Simulation summary

Crystal	Symmetry	Functional	Second-order elastic constant C44 [GPa]	VRH Poisson's ratio	Polycrystalline P-wave velocity [km s⁻¹]	vt (polycrystal) [km s⁻¹]	Debye temperature from elastic wave velocities [K]
La2AgAl7	P-4m2	PET-MAD-S 1.6 (machine-learned potential)	47.54	0.278	5.442	3.016	362.6
RbZnP	P4/nmm	GGA-PBEsol	11.75	0.219	3.377	2.026	233.0
Cu3VS3Te	R3m	PET-OMAD-S (machine-learned potential)	29.16	0.253	4.132	2.375	289.2
MgCdPb2N4	I-4	SevenNet-l3i5 (machine-learned potential)	47.81	0.353	4.364	2.082	273.4